At the scalar-relativistic r2SCAN level, an isolated pair of neutral He and Ba atoms (lowest electronic state found, relative to the separate atoms) (remark: not checked against measurements) shows an interaction energy (3.75 Å apart) of 0.085 eV and an interaction energy (4 Å apart) of 0.080 eV. At the scalar-relativistic r2SCAN level, an isolated pair of neutral Hf and Bi atoms (lowest electronic state found, relative to the separate atoms) (remark: not checked against measurements) shows an interaction energy (0.45 Å apart) of 7882.3 eV, an interaction energy (0.5 Å apart) of 5495.9 eV, an interaction energy (0.6 Å apart) of 2827.3 eV, an interaction energy (0.7 Å apart) of 1571.8 eV, an interaction energy (0.8 Å apart) of 914.6 eV and an interaction energy (0.9 Å apart) of 553.1 eV. At the scalar-relativistic MP2 level, an isolated pair of neutral Si and Co atoms (lowest electronic state found, relative to the separate atoms) (remark: not checked against measurements; far from CCSD(T), as second order isn't enough) shows an interaction energy (1.1 Å apart) of 28.10 eV, an interaction energy (1.2 Å apart) of 15.61 eV, an interaction energy (1.3 Å apart) of 7.697 eV, an interaction energy (1.4 Å apart) of 2.511 eV, an interaction energy (1.5 Å apart) of -0.924 eV and an interaction energy (1.6 Å apart) of -3.142 eV. According to scalar-relativistic r2SCAN, a single gas-phase pair of neutral Au and Bi atoms (lowest electronic state found, relative to the separate atoms) (remark: not checked against measurements; lacks spin-orbit coupling, which matters here) has an interaction energy (1.2 Å apart) of 172.1 eV, an interaction energy (1.3 Å apart) of 112.2 eV, an interaction energy (1.4 Å apart) of 72.30 eV, an interaction energy (1.5 Å apart) of 45.97 eV, an interaction energy (1.6 Å apart) of 28.76 eV and an interaction energy (1.8 Å apart) of 10.10 eV. At the scalar-relativistic LDA level, a single gas-phase pair of neutral P and Ba atoms (lowest electronic state found, relative to the separate atoms) (remark: not checked against measurements) shows an interaction energy (0.25 Å apart) of 8682.6 eV, an interaction energy (0.3 Å apart) of 5769.8 eV, an interaction energy (0.35 Å apart) of 3904.0 eV, an interaction energy (0.4 Å apart) of 2728.6 eV, an interaction energy (0.45 Å apart) of 1977.5 eV and an interaction energy (0.5 Å apart) of 1479.7 eV. At the scalar-relativistic CCSD(T) level, a single gas-phase pair of neutral Sr and Nb atoms (lowest electronic state found, relative to the separate atoms) (remark: not checked against measurements; less sure, as one determinant describes the pair poorly) shows an interaction energy (2.2 Å apart) of 1.061 eV, an interaction energy (2.4 Å apart) of 0.090 eV and an interaction energy (2.6 Å apart) of -0.395 eV. At the scalar-relativistic ωB97M-V level, a single gas-phase pair of neutral Cr and Ta atoms (lowest electronic state found, relative to the separate atoms) (remark: not checked against measurements; lacks spin-orbit coupling, which matters here) shows an interaction energy (1 Å apart) of 120.2 eV, an interaction energy (1.1 Å apart) of 69.96 eV, an interaction energy (1.2 Å apart) of 40.04 eV, an interaction energy (1.3 Å apart) of 22.16 eV, an interaction energy (1.4 Å apart) of 11.75 eV and an interaction energy (1.5 Å apart) of 6.043 eV. At the scalar-relativistic LDA level, a single gas-phase pair of neutral B and Ta atoms (lowest electronic state found, relative to the separate atoms) (remark: not checked against measurements) shows an interaction energy (0.45 Å apart) of 776.8 eV, an interaction energy (0.5 Å apart) of 564.3 eV and an interaction energy (0.6 Å apart) of 314.9 eV. According to scalar-relativistic ωB97M-V, a single gas-phase pair of neutral Zn and Br atoms (lowest electronic state found, relative to the separate atoms) (remark: not checked against measurements) has an interaction energy (0.25 Å apart) of 10657.7 eV, an interaction energy (0.3 Å apart) of 6990.5 eV, an interaction energy (0.35 Å apart) of 4620.2 eV, an interaction energy (0.4 Å apart) of 3195.2 eV, an interaction energy (0.45 Å apart) of 2297.6 eV and an interaction energy (0.5 Å apart) of 1674.6 eV. At the scalar-relativistic LDA level, a single gas-phase pair of neutral In and Pt atoms (lowest electronic state found, relative to the separate atoms) (remark: not checked against measurements) shows an interaction energy (0.9 Å apart) of 473.9 eV and an interaction energy (1 Å apart) of 298.9 eV. According to scalar-relativistic MP2, an isolated pair of neutral Te and Ta atoms (lowest electronic state found, relative to the separate atoms) (remark: not checked against measurements; lacks spin-orbit coupling, which matters here) has an interaction energy (1.8 Å apart) of 6.526 eV, an interaction energy (2 Å apart) of -0.633 eV and an interaction energy (2.2 Å apart) of -3.340 eV. According to scalar-relativistic LDA, an isolated pair of neutral Se and Kr atoms (lowest electronic state found, relative to the separate atoms) (remark: not checked against measurements) has an interaction energy (3.5 Å apart) of -0.093 eV. At the scalar-relativistic MP2 level, a single gas-phase pair of neutral Pd and Bi atoms (lowest electronic state found, relative to the separate atoms) (remark: not checked against measurements; lacks spin-orbit coupling, which matters here) shows an interaction energy (1.2 Å apart) of 137.6 eV, an interaction energy (1.3 Å apart) of 88.53 eV, an interaction energy (1.4 Å apart) of 56.28 eV, an interaction energy (1.5 Å apart) of 35.40 eV, an interaction energy (1.6 Å apart) of 21.77 eV and an interaction energy (1.8 Å apart) of 6.955 eV. At the scalar-relativistic ωB97M-V level, a single gas-phase pair of neutral F and V atoms (lowest electronic state found, relative to the separate atoms) (remark: not checked against measurements) shows an interaction energy (0.125 Å apart) of 10250.6 eV, an interaction energy (0.15 Å apart) of 7469.1 eV, an interaction energy (0.2 Å apart) of 4287.8 eV, an interaction energy (0.25 Å apart) of 2661.5 eV, an interaction energy (0.3 Å apart) of 1767.7 eV and an interaction energy (0.35 Å apart) of 1241.0 eV. According to scalar-relativistic PBE0, a single gas-phase pair of neutral Rh and Ag atoms (lowest electronic state found, relative to the separate atoms) (remark: not checked against measurements) has an interaction energy (2.4 Å apart) of -1.457 eV. According to scalar-relativistic ωB97M-V, a single gas-phase pair of neutral C and Pt atoms (lowest electronic state found, relative to the separate atoms) (remark: not checked against measurements) has an interaction energy (0.2 Å apart) of 7374.2 eV, an interaction energy (0.25 Å apart) of 4535.6 eV, an interaction energy (0.3 Å apart) of 2967.6 eV, an interaction energy (0.35 Å apart) of 2000.4 eV, an interaction energy (0.4 Å apart) of 1386.5 eV and an interaction energy (0.45 Å apart) of 989.4 eV. At the scalar-relativistic PBE0 level, a single gas-phase pair of neutral Li and Cu atoms (lowest electronic state found, relative to the separate atoms) (remark: not checked against measurements) shows an interaction energy (0.7 Å apart) of 64.17 eV, an interaction energy (0.8 Å apart) of 37.85 eV, an interaction energy (0.9 Å apart) of 22.74 eV, an interaction energy (1 Å apart) of 13.96 eV, an interaction energy (1.1 Å apart) of 8.722 eV and an interaction energy (1.2 Å apart) of 5.438 eV. At the scalar-relativistic PBE0 level, a single gas-phase pair of neutral Ge and Ba atoms (lowest electronic state found, relative to the separate atoms) (remark: not checked against measurements) shows an interaction energy (0.3 Å apart) of 10430.1 eV, an interaction energy (0.35 Å apart) of 7072.8 eV, an interaction energy (0.4 Å apart) of 4913.0 eV, an interaction energy (0.45 Å apart) of 3451.4 eV, an interaction energy (0.5 Å apart) of 2505.6 eV and an interaction energy (0.6 Å apart) of 1417.2 eV. According to scalar-relativistic CCSD(T), a single gas-phase pair of neutral Br and La atoms (lowest electronic state found, relative to the separate atoms) (remark: not checked against measurements) has an interaction energy (1 Å apart) of 244.4 eV, an interaction energy (1.1 Å apart) of 167.5 eV, an interaction energy (1.2 Å apart) of 116.1 eV, an interaction energy (1.3 Å apart) of 80.53 eV, an interaction energy (1.5 Å apart) of 37.19 eV and an interaction energy (1.6 Å apart) of 24.48 eV. According to scalar-relativistic LDA, an isolated pair of neutral Li and Sr atoms (lowest electronic state found, relative to the separate atoms) (remark: not checked against measurements) has an interaction energy (0.1 Å apart) of 7936.5 eV, an interaction energy (0.125 Å apart) of 5500.5 eV, an interaction energy (0.15 Å apart) of 3981.9 eV, an interaction energy (0.2 Å apart) of 2296.3 eV, an interaction energy (0.25 Å apart) of 1468.3 eV and an interaction energy (0.3 Å apart) of 1013.3 eV. At the scalar-relativistic Hartree-Fock level, an isolated pair of neutral Ar and Tl atoms (lowest electronic state found, relative to the separate atoms) (remark: not checked against measurements) shows an interaction energy (0.7 Å apart) of 700.2 eV, an interaction energy (0.8 Å apart) of 425.5 eV and an interaction energy (0.9 Å apart) of 268.3 eV. According to scalar-relativistic CCSD(T), an isolated pair of neutral V and Kr atoms (lowest electronic state found, relative to the separate atoms) (remark: not checked against measurements; less sure, as one determinant describes the pair poorly) has an interaction energy (1.5 Å apart) of 18.19 eV. At the scalar-relativistic MP2 level, a single gas-phase pair of neutral I and Hg atoms (lowest electronic state found, relative to the separate atoms) (remark: not checked against measurements) shows an interaction energy (0.45 Å apart) of 6327.6 eV, an interaction energy (0.5 Å apart) of 4597.6 eV, an interaction energy (0.6 Å apart) of 2591.6 eV, an interaction energy (0.7 Å apart) of 1507.7 eV, an interaction energy (0.8 Å apart) of 914.9 eV and an interaction energy (0.9 Å apart) of 577.3 eV. According to scalar-relativistic ωB97M-V, a single gas-phase pair of neutral Rh and Tl atoms (lowest electronic state found, relative to the separate atoms) (remark: not checked against measurements; lacks spin-orbit coupling, which matters here) has an interaction energy (1.1 Å apart) of 192.6 eV, an interaction energy (1.2 Å apart) of 125.8 eV, an interaction energy (1.3 Å apart) of 82.39 eV, an interaction energy (1.4 Å apart) of 53.50 eV, an interaction energy (1.5 Å apart) of 34.22 eV and an interaction energy (1.6 Å apart) of 21.34 eV. At the scalar-relativistic LDA level, a single gas-phase pair of neutral Ca and Pt atoms (lowest electronic state found, relative to the separate atoms) (remark: not checked against measurements; lacks spin-orbit coupling, which matters here) shows an interaction energy (1.6 Å apart) of 2.752 eV, an interaction energy (1.8 Å apart) of -2.766 eV and an interaction energy (2 Å apart) of -4.778 eV. At the scalar-relativistic PBE0 level, an isolated pair of neutral Ta and Bi atoms (lowest electronic state found, relative to the separate atoms) (remark: not checked against measurements) shows an interaction energy (0.45 Å apart) of 7964.6 eV, an interaction energy (0.5 Å apart) of 5535.8 eV, an interaction energy (0.6 Å apart) of 2856.2 eV, an interaction energy (0.7 Å apart) of 1591.0 eV, an interaction energy (0.8 Å apart) of 927.4 eV and an interaction energy (0.9 Å apart) of 561.7 eV. According to scalar-relativistic MP2, an isolated pair of neutral Na and Hg atoms (lowest electronic state found, relative to the separate atoms) (remark: not checked against measurements) has an interaction energy (0.5 Å apart) of 1336.6 eV, an interaction energy (0.6 Å apart) of 747.0 eV, an interaction energy (0.7 Å apart) of 442.6 eV, an interaction energy (0.9 Å apart) of 176.5 eV, an interaction energy (1 Å apart) of 115.7 eV and an interaction energy (1.1 Å apart) of 76.51 eV. According to scalar-relativistic PBE0, a single gas-phase pair of neutral Fe and La atoms (lowest electronic state found, relative to the separate atoms) (remark: not checked against measurements) has an interaction energy (0.7 Å apart) of 660.2 eV, an interaction energy (0.8 Å apart) of 388.8 eV, an interaction energy (0.9 Å apart) of 227.2 eV, an interaction energy (1 Å apart) of 133.0 eV, an interaction energy (1.1 Å apart) of 78.21 eV and an interaction energy (1.2 Å apart) of 45.78 eV. According to scalar-relativistic ωB97M-V, a single gas-phase pair of neutral F and Nb atoms (lowest electronic state found, relative to the separate atoms) (remark: not checked against measurements) has an interaction energy (1.1 Å apart) of 25.17 eV, an interaction energy (1.2 Å apart) of 12.84 eV, an interaction energy (1.3 Å apart) of 4.975 eV, an interaction energy (1.4 Å apart) of 0.060 eV, an interaction energy (1.5 Å apart) of -2.865 eV and an interaction energy (1.6 Å apart) of -4.468 eV. At the scalar-relativistic r2SCAN level, a single gas-phase pair of neutral F and Cr atoms (lowest electronic state found, relative to the separate atoms) (remark: not checked against measurements) shows an interaction energy (0.4 Å apart) of 916.7 eV, an interaction energy (0.45 Å apart) of 653.5 eV, an interaction energy (0.5 Å apart) of 463.6 eV, an interaction energy (0.6 Å apart) of 241.8 eV, an interaction energy (0.7 Å apart) of 134.1 eV and an interaction energy (0.8 Å apart) of 79.05 eV. According to scalar-relativistic r2SCAN, a single gas-phase pair of neutral Pt and Bi atoms (lowest electronic state found, relative to the separate atoms) (remark: not checked against measurements; lacks spin-orbit coupling, which matters here) has an interaction energy (2 Å apart) of 0.320 eV, an interaction energy (2.2 Å apart) of -2.423 eV and an interaction energy (2.4 Å apart) of -3.043 eV. According to scalar-relativistic ωB97M-V, a single gas-phase pair of neutral Kr and W atoms (lowest electronic state found, relative to the separate atoms) (remark: not checked against measurements) has an interaction energy (0.8 Å apart) of 556.8 eV, an interaction energy (0.9 Å apart) of 347.6 eV and an interaction energy (1 Å apart) of 222.5 eV.